| crystal | symmetry | case | method | remark | result | observed |
|---|---|---|---|---|---|---|
| InTe | Fm-3m | - | DFT (r2SCAN) | - | density of states within about 0.2 eV of the Fermi level 0.483 states/eV per atom | - |
| CaZrGa2Pb2 | Amm2 | (010) surface, 8.7 Å film | DFT (LDA) | doubtful: it includes the strain energy of another functional's geometry | surface energy 0.86 J/m2 | - |
| TaWN2 (100) | Imm2 | 7.3 Å thin film | DFT (r2SCAN) | - | surface energy 2.53 J/m2 | - |
| Zn2SSe | P-4m2 | - | DFT-PBE | - | lattice constant a 3.948 Å; lattice constant c 5.582 Å | - |
| TiOBr | Pmmn | Te substituting for Br, 25% Te | rev-vdW-DF2 | - | density of states within about 0.4 eV of the Fermi level 0.649 states/eV per atom | - |
| Lu2YN3 (010) | Immm | 4.8 Å thin film | DFT-PBEsol | - | ionization potential 2.70 eV | - |
| YPtZn | I4mm | - | revPBE | doubtful: it includes the strain energy of another functional's geometry | formation energy -0.73 eV/atom | - |
| GeSb2Se4 | R-3m | (10-11) surface, 10.6 Å film | DFT-PBE | - | mean distance to the nearest neighbour 2.664 Å; distance between the film's outermost nuclei 10.56 Å; shortest distance between two atoms 2.472 Å | - |
| In2Ga2P3As (11-20) | R3m | 10.2 Å thin film | DFT-PBE | - | surface energy 0.51 J/m2 | - |
| LiPt2 | Fd-3m | Cd substituting for Li, 1 in 8 | DFT (LDA) | - | density of states within about 0.4 eV of the Fermi level 0.396 states/eV per atom | - |
| MgCdZn2O4 | Pm | - | DFT-PBE | - | hole mass (harmonic mean over directions) 0.607 m_e | - |
| C14 SrMg2 | P63/mmc | (10-10) surface, 11.1 Å film | DFT-PBEsol | - | density of states within about 0.2 eV of the Fermi level 0.901 states/eV per atom | - |
| In4P2AsSb (010) | Cm | 6.6 Å thin film | DFT-PBE | - | mean distance to the nearest neighbour 2.620 Å; distance between the film's outermost nuclei 5.236 Å; shortest distance between two atoms 2.536 Å | - |
| In4As3N | P-43m | - | SevenNet-l3i5 (machine-learned potential) | - | volume 25.1 Å³/atom | - |
| Fe3MnPtNi | P4mm | (110) surface, 7.2 Å film | DFT-PBEsol | doubtful | work function 4.80 eV | - |
| Sn3Si | Fmm2 | - | hybrid DFT (HSE06) | - | calculated band gap 0.17 eV | - |
| IrPd2NiGe2 | P-4m2 | (001) surface, 12.7 Å film | r²SCAN+rVV10 | - | density of states within about 0.2 eV of the Fermi level 0.432 states/eV per atom | - |
| orthorhombic PtGe (010) | - | 5.5 Å thin film | revPBE | - | work function 4.48 eV | - |
| ZrIr3 | - | (111)-oriented film, ca. 9 Å thick | DFT-PBEsol | - | density of states within about 0.2 eV of the Fermi level 1.131 states/eV per atom | - |
| zincblende HgS (110) | - | 12.5 Å thin film | HSE03 | - | ionization potential 5.92 eV | HgS (phase not stated): ionisation energy 5.9 eV (photoelectric threshold) |
| Mg2Zn2S3Se | P3m1 | neutral Mg-on-Zn antisite (next to 1 S and 3 Se), 32-atom cell | DFT-PBEsol | - | mean outward shift of the defect site's first shell of neighbours 0.078 Å; largest shift of a host atom 0.109 Å | - |
| W2IrPt | Pmm2 | neutral Pt vacancy, 32-atom cell | DFT-PBE | - | mean outward shift of the defect site's first shell of neighbours -0.039 Å; largest shift of a host atom 0.067 Å | - |
| LuBa2Cu3O6 | P4/mmm | - | SevenNet-0 (machine-learned potential) | - | formation energy -1.94 eV/atom | - |
| Al2NP (11-20) | P3m1 | 6.9 Å thin film | DFT-PBE | - | ionization potential 5.46 eV | - |